Task: estimate the MACE-MPA-0 (machine-learned potential) result for Fe_Al (site 2 of 3) in Al3 As5 In3 P1 in #156 (site fraction 1/9).
Answer: substitutional energy 1.93 eV

Q: What does PBEsol give for Na_Ca in infinite-layer CaCuO2 (site fraction 1/8)?
A: The cell parameter a is 3.806 Å, the unit-cell parameter c is 3.169 Å, the average distance from the dopant site to its 8 nearest neighbors is 2.551 Å and the volumetric strain based on volume per atom is -0.487 %.

Q: What does PBE give for a vanadium-on-Cr substitution in A15 Cr3Si (site fraction 1/24)?
A: The D(E) averaged from about 0.4 eV below to about 0.4 eV above EF is 0.667 states/eV per atom.

Task: estimate the PBEsol result for ordered NaTa0.5Nb0.5O3(11-20) surface in #148 (film thickness 11.0 Å).
Answer: surface energy γ 1.02 J m-2

Task: estimate the PET-MAD-S 1.6 (machine-learned potential) result for neutral S_Se in ordered CdS0.5Se0.5 in #123 (32-atom cell, chemical potentials of the pure elements).
Answer: E_form -0.24 eV

Task: estimate the PBEsol result for Co1 Pt1 Si4(11-20) surface in #166 (film thickness 7.7 Å).
Answer: D(E) averaged from about 0.2 eV below to about 0.2 eV above EF 0.434 states/eV per atom

Experimentally, HfN (Fm-3m) has a Debye temperature of 421 K (calorimetric).
Q: What does SevenNet-l3i5 (machine-learned potential) give for rocksalt HfN in #225?
A: The polycrystalline longitudinal elastic wave velocity vl is 5.517 km/s, the speed of sound (shear waves, polycrystal) is 2.935 km/s and the θD from elastic constants is 430.4 K.

Q: What does PET-OMAD-S (machine-learned potential) give for the (110) surface of HfZrC2 in P4/mmm (9.4 Å film)?
A: The surface energy γ is 1.87 J m-2.

Task: estimate the PET-OMAD-S (machine-learned potential) result for ordered W0.2Mo0.8 in #69.
Answer: mean atomic volume 15.4 Å^3/atom

Q: What does PET-OMat-S (machine-learned potential) give for neutral Ga_S in a sheet of Ga1 S1 (S-rich environment, 36 atoms per supercell)?
A: The E_form is 4.69 eV.

Q: What does PBE give for a (001) film of HfO2 (about 10 Å thick)?
A: The conduction band minimum below the vacuum level is 2.49 eV.

Task: estimate the PBE result for C1 Hf3 N2 in #71.
Answer: ρ 13.31 g cm⁻³, average distance from each atom to its closest neighbor 2.276 Å, cell parameter a 3.237 Å, cell parameter along the b axis 4.567 Å, unit-cell parameter c 9.713 Å and average distance d_avg from N to the 6 nearest atoms 2.294 Å

Task: estimate the PBEsol result for a sheet of Ta3MoSe5S3.
Answer: electron work function 5.60 eV

Task: estimate the PET-OMat-S (machine-learned potential) result for Co3 Mo1 Ni1 V1 in #5.
Answer: speed of sound (shear waves, polycrystal) 3.067 km/s and θD from elastic constants 449.7 K

Q: What does PBEsol give for neutral V_N (next to 3 Sc and 3 Y) in N5 Sc3 Y2 in #12 (30-atom host supercell)?
A: The mean outward relaxation of the nearest neighbours around the defect is 0.090 Å and the largest displacement magnitude among host-lattice atoms is 0.127 Å.

Experimentally, bulk O2 Ti1 (phase not stated) has a band gap of 3.22 eV.
Q: What does PBE give for O2 Ti1(10-11) surface in #180 (film thickness 3.9 Å)?
A: The calculated bandgap energy is 2.58 eV.

Task: estimate the PBE result for Sn4SiC4Ge in I-4 (remark: doubtful).
Answer: electron effective mass 0.08 m_e

Task: estimate the r2SCAN result for a neutral Pd-on-Lu antisite in LuPd3 in Pm-3m (32-atom cell) (remark: doubtful).
Answer: D(E) averaged from about 0.4 eV below to about 0.4 eV above EF 0.603 states/eV per atom

Task: estimate the PBEsol result for ordered Ta0.5Nb0.5Ru(110) surface in #123 (film thickness 8.6 Å).
Answer: D(E) averaged from about 0.2 eV below to about 0.2 eV above EF 0.965 states/eV per atom

Task: estimate the PBE result for Ta1 V1(100) surface in #65 (film thickness 6.4 Å).
Answer: electron work function 3.79 eV

Task: estimate the PBE result for Al2 Co1 Ni1(100) surface in #51 (film thickness 8.1 Å).
Answer: electron work function 4.82 eV

Q: What does PBE give for neutral V_Hf in Co2 Hf1 Si2 in #139 (-1.5% biaxial strain in the (001) plane of the ordered structure, 25-atom supercell)?
A: The D(E) averaged from about 0.4 eV below to about 0.4 eV above EF is 0.538 states/eV per atom.

Task: estimate the PBE result for Cl1 Li1(11-20) surface in #186 (film thickness 11.8 Å).
Answer: average distance from each atom to its closest neighbor 2.343 Å, distance between the top and bottom atomic planes of the slab 9.956 Å and shortest interatomic distance 2.291 Å

Q: What does PBEsol give for ordered Mg0.25Cd0.25Zn0.5O(11-20) surface in #156 (film thickness 6.6 Å)?
A: The average distance from each atom to its closest neighbor is 1.937 Å, the distance between the top and bottom atomic planes of the slab is 5.526 Å and the shortest interatomic distance is 1.853 Å.